Computed values

- CdLi$_2$GeSe$_2$Te$_2$ [C2, No. 5]: HSE06 hybrid DFT (remark: doubtful: it includes the strain energy of another functional's geometry) energy relative to the Fmm2 order -10.21 meV/atom
- SnHgLi$_2$S$_2$Te$_2$ [C2, No. 5]: GGA-PBEsol energy relative to the Fmm2 order -12.34 meV/atom